mercuric telluride (P3$_{2}$21, trigonal), Sb$_{\mathrm{Te}}$, biaxial ε$_{∥}$ = +2.25% on (0001), 16.7% Sb; DFT-PBEsol; lattice parameter a 4.613 Å; c 9.852 Å; average distance from the dopant site to its 2 nearest neighbors 2.732 Å; relative change in mean atomic volume -1.040 %
Ti2Mo2C3Si (P63/mmc), Hf substituting for Mo, 8.33% Hf; DFT-PBE; density of states N(E) averaged over approximately E$_{F}$ ± 0.4 eV 0.431 states/eV per atom
PtNiAl$_{2}$ (I4/mmm, tetragonal), (100) surface, 10.4 Å thick film; SevenNet-0 (machine-learned potential); γ$_{surf}$ 1.0 J/m²
Mo$_{2}$S$_{3}$Te (P3m1, trigonal); r2SCAN+rVV10; lattice parameter a 3.260 Å; c 12.84 Å
TiNbGa$_{2}$ (Pmmm, orthorhombic), (110) surface, 9.1 Å thick film; rev-vdW-DF2; γ$_{surf}$ 1.7 J/m²
GeSi$_{2}$N$_{4}$ (P2$_{1}$/m, monoclinic), O$_{\mathrm{N}}$ (site 3 of 4), 1-in-16 replacement; PW91; total magnetization of the cell 0.999 Bohr magnetons; largest on-site spin moment 0.311 Bohr magnetons
NbW$_{2}$Mo (Cmm2, orthorhombic); CHGNet 0.3.0 (machine-learned potential); cell volume per atom 17 Å^3/atom
wurtzite gallium(III) arsenide (P6$_{3}$mc, hexagonal), Pb$_{\mathrm{Ga}}$, 1-in-24 replacement; DFT-PBEsol (remark: doubtful); total magnetization of the cell 0.232 Bohr magnetons; largest on-site spin moment 0.021 Bohr magnetons
LiSbO$_{2}$ (P4mm, tetragonal), nanosheet, 3 monolayers; rev-vdW-DF2; conduction-band effective mass 0.37 m_e
BiSb3Se6, Sn substituting for Sb (site 1 of 3) in a sheet, 1 in 6; TPSS (remark: doubtful: the moment doesn't fit the electron count, so bands are partly filled on this k-mesh); total magnetization of the cell 0.777 Bohr magnetons; largest on-site spin moment 0.154 Bohr magnetons
InGaAlAs$_{3}$ (P3m1, trigonal), Si$_{\mathrm{Al}}$, 25% Si doping; r2SCAN+D3(BJ) (remark: doubtful); total magnetization of the cell 0.444 Bohr magnetons; largest on-site spin moment 0.073 Bohr magnetons
Ru$_{4}$CoNiAl$_{6}$ (Cmmm, orthorhombic), neutral Co$_{\mathrm{Al}}$ (14-fold site), periodic cell with 36 atoms; DFT-PBEsol; density of states N(E) averaged over approximately E$_{F}$ ± 0.4 eV 0.616 states/eV per atom; spin polarisation in the vicinity of the Fermi level -15.81 %; total magnetization of the cell 2.868 Bohr magnetons; largest on-site spin moment 1.439 Bohr magnetons
AgAuIn$_{2}$N$_{2}$I$_{2}$ (C2, monoclinic); DFT-PBE; ΔE$_{mix}$ vs. I212121 AgInNI and I212121 AuInNI -7.211 meV per atom
niobium monophosphide (I4$_{1}$md, tetragonal); DFT-PBE; lattice parameter a 3.342 Å; c 11.45 Å; density 6.439 g/cc; ⟨d$_{NN}$⟩ 2.542 Å; shortest interatomic distance d$_{min}$ 2.542 Å [observed: a = 3.34, c = 11.408 Å (β), density 6.5 g/cm³ (tetragonal, 298 K)]
CoPt$_{2}$Cu (Pmmm, orthorhombic); SevenNet-l3i5 (machine-learned potential); bulk modulus K 196 GPa
Al$_{4}$PAs$_{2}$Sb (R3m, rhombohedral); SevenNet-0 (machine-learned potential); elastic stiffness c44 20.57 GPa; Poisson's ratio (Voigt–Reuss–Hill average) 0.322; empirically estimated Vickers hardness 3.977 GPa; longitudinal wave velocity of the polycrystalline aggregate 5.339 km s⁻¹; transverse elastic wave velocity in the polycrystal 2.735 km s⁻¹; Debye temperature Θ$_{D}$ from the average sound velocity 315.3 K